elementary step WBr₅* → WBr₄* + Br* on the Si termination of tetragonal WSi₂(112) at 5.6 nm⁻² I precoverage, 1.24 nm² cell | harmonic transition-state theory on r2SCAN+rVV10//rev-vdW-DF2 (remark: the same calculation in rev-vdW-DF2 missed its lab check on clean surfaces' barriers; the layer has a lower arrangement that the search missed; the surface itself rearranges; the layer rearranges into a higher form than its reference, and a lower one may exist; may include a further rebuilding of the surface; any barrier to entering the layer is left out; may be too fast, as any rise to the separated fragments isn't counted) | log10 of the reaction probability per collision from the gas (300 °C, if the layer doesn't block it) -2.4
bare, unpassivated (111) Cu₂O, C atom (bonded to 2 H, C and S) of intact adsorbed EtSH, coverage 0.81 per nm² | PBEsol ΔSCF on r2SCAN+rVV10 geometries (remark: its lab check passed, but had no case like this; another termination may be more stable; the surface is metastable, as it has a lower form; less sure, as electrons probably drifted into a level that the hole pulls down) | core-level C 1s binding energy (from the vacuum level of the adsorbate-free surface, calibrated to one measured line) 290.86 eV
a-InGaZnO (In:Ga:Zn = 2:1:2), In atom (bonded to 5 O; 3.38 Å from the defect) at an O vacancy holding one H (charge -1; as H on metal; the missing O was bonded to 2 In and 1 Ga; nearest metals Ga at 1.6 Å, In at 1.6 Å, In at 2.8 Å, Ga at 3.2 Å and Zn at 3.5 Å) | r2SCAN meta-GGA (remark: such values missed their lab check, which had only other elements; a learned potential made the glass; it may ionize in a larger cell; metals trap two of the electrons, and in HSE06 such forms are almost never as stable as charge +1) | quadrupole coupling C_Q of ¹¹⁵In -261 MHz | field-gradient asymmetry η 0.86
a-InGaZnO (In:Ga:Zn = 10:1:1), Ga atom (neighbours O at 1.80, 1.87, 1.87 and 1.88 Å; nearest metal In at 3.09 Å; 2.67 Å from the defect) at interstitial H (charge +1; as a hydroxyl; nearest metals In at 2.6 Å, Ga at 2.7 Å, In at 2.7 Å, In at 3.3 Å and In at 3.4 Å) | r2SCAN meta-GGA (remark: not checked against measurements; a learned potential made the glass; includes a lasting rearrangement of the glass; without the cell's charged background, about 0.2 eV higher per unit of positive charge; with the core hole its sign may differ) | initial-state Ga 1s binding-energy shift (relative to its element's mean in the defect-free film) 0.40 eV | initial-state Ga 1s binding-energy shift (relative to the same atom without the defect) 0.36 eV
hafnium at the Σ17 (410)[001] symmetric tilt boundary in face-centered cubic copper, one solute atom per 0.79 nm² | r2SCAN meta-GGA (remark: not checked against measurements) | free-surface segregation energy from a substitutional site in bulk Cu (negative if bound) (solute left where the cleavage finds it) -0.18 eV
amorphous In-Ga-Zn oxide (In:Ga:Zn = 1:3:2), O atom (neighbours Ga at 1.85 Å (which has 4 O), Ga at 1.88 Å (4 O), Zn at 1.96 Å (4 O); 3.54 Å from the defect) at an O vacancy (charge 0; the missing O was bonded to 1 Ga and 3 Zn; nearest metals Zn at 1.2 Å, Ga at 1.4 Å, Zn at 3.0 Å, Zn at 3.2 Å and Ga at 3.2 Å) | LAK on r2SCAN geometries (remark: such values missed their lab check; a learned potential made the glass; includes a lasting rearrangement of the glass) | quadrupole coupling C_Q of ¹⁷O 4.62 MHz | field-gradient asymmetry η 0.20
Cu diffusion along the coincidence interface of Rh(111) with Si-terminated 3C-SiC(111), matched at 4:3 surface cells, rotated by 30°, SiC strained by 0.7% and 0.7% | RPBE (remark: the same calculation in r2SCAN missed its lab check; an idealized interface; may depend on the cell's width) | activation energy in the easiest direction minus the bulk's -0.40 eV | activation energy in the easiest direction minus the bulk's, plus the segregation energy -0.62 eV
pristine (100) face of TiN, ordered monolayer of the alkyne C20H38 (R-C≡CH → RCC* + ½ H2, R = octadecyl) | BEEF-vdW on rev-vdW-DF2 geometries (remark: this kind of calculation missed its lab check) | packing density with the lowest energy per molecule (out of 3.2, 3.74 and 4.48) 4.48 molecules/nm²
orthorhombic antimony selenide in Pnma, Cl at an interstitial site, in the growth that favours it most, with chemical potentials relative to the elements of -1.25 eV for Cl | r2SCAN+rVV10 with HSE06 band edges (remark: a lower state may be missing; not converged with the cell's size; not checked against measurements) | formation energy with Fermi level at valence band top (charge +2) 0.41 eV | formation energy with Fermi level at valence band top (charge -1) 1.83 eV | formation energy with Fermi level in mid gap 1.13 eV
zinc-blende InP in F-43m, C on P's site next to a vacancy of P, charge +1, spin 1/2, about Cs symmetry, nucleus: In with 4 P at 2.55 to 2.58 Å, 4.1 Å from the atom with the most spin | PBEsol on HSE06 geometries (remark: this charge is never the stable one; the isotropic part lacks core polarization) | isotropic ¹¹⁵In hyperfine coupling a 38.3 MHz | axial ¹¹⁵In hyperfine coupling b (A∥ = a + 2b) 3.71 MHz
hydroxylated bixbyite Y₂O₃(111) surface with 3.1 bridging OH groups per nm², C atom (in C2F3O2; bonded to 3 F and C) of the adsorbed product of the step OH* + CF3COOH → O2CCF3* + H2O, coverage 0.52 per nm² | r2SCAN+rVV10 (remark: the product may have lower forms) | shortest bond length C-F 1.33 Å | longest bond length C-F 1.37 Å | bond length C-C 1.56 Å | height above the adsorbate-free surface's top heavy atom 1.4 Å
F_i in a supercell of m-HfO₂(010) between TiN(001) electrode slabs with an added 7.5 O per nm², 10.8 Å from the electrode's outer plane at interface 2, in the monoclinic HfO2, 9.4×10¹³ per cm² | HSE06 hybrid DFT (remark: one site in one model) | charge state at the electrode's Fermi level -1 e | number of Bader electrons that the electrode gains from the defect -0.37 | length of the F atom's shortest bond, to Hf 2.140 Å | Bader charge of the F atom -0.82 e
Bi interstitial in a-Ta₄N, relaxed from the largest voids, mean over sites | RPBE on r2SCAN geometries (remark: not checked against measurements; a learned potential made the glass) | solution energy (against bulk Bi) 1.29 eV
near-interface Si dangling bond with two Si and one Ge back-bonds at SiO₂ on Si-strained Si₀.₅Ge₀.₅(001), 0.8 Å into the Si0.5Ge0.5 from interface 2, total charge 0, reaction: Si-H + HF → Si-F + H2 | r2SCAN+rVV10 + transition-state theory with a kT/h prefactor (remark: one path at one site in one model; not checked against measurements) | log10 of the zero-point-corrected reverse rate per second (at 125 °C) -8.6 | log10 of the zero-point-corrected reverse rate per second (at 400 °C) 0.4
4H-silicon carbide, C self-interstitial adjacent to substitutional Mg on the Si site, on the quasi-cubic site of Si, net spin 0 μB at charge +2 and 1 μB at charge +1, in a metastable form at charge +1 | r2SCAN meta-GGA (remark: the same atoms are lower as another defect; such barriers missed their lab check, and real ones can be far lower) | Marcus capture barrier (electron capture at charge +2) 1.32 eV | classical capture barrier from the configuration-coordinate curves (hole capture at charge +1) 0.02 eV | Marcus capture barrier (hole capture at charge +1) 0.01 eV
an N vacancy near the interface of SiO2 on the polar faces of GaN, 3.2 Å into the GaN from interface 2, the N face, (000-1), of GaN against SiO2, at a site bonded to 4 Ga | HSE06 hybrid DFT (remark: one site in one model; not converged with the cell's size; this method missed its lab check) | effective correlation energy U (charge +2) -0.14 eV | effective correlation energy U (charge +1) 2.24 eV